## CuCN (space group P6mm)
HSE06+D3 results
remark: doubtful: two programs disagree under rev-vdW-DF2
unit-cell edge length a: 3.602 Å

## gupeiite (Fe3Si), ε_[001] = -2.4%, uniaxial
DFT (LDA) results
calculated Eg: 0.00 eV
lab value: unstrained Fe3Si (Fm-3m): band gap = 0 eV (metallic, no gap)

## Cu2CdGeS2Se2 (space group C2)
MACE-MPA-0 (machine-learned potential) results
heat of formation: -0.38 eV/atom

## Ir3Fe3Pd (space group Cmcm, No. 63), lattice fixed to that of Ir3Fe3Ni
DFT-PBEsol results
density of electronic states g(E) within roughly 0.4 eV on either side of the Fermi level: 1.117 states/eV per atom
maximum atom-resolved spin moment: 2.318 Bohr magnetons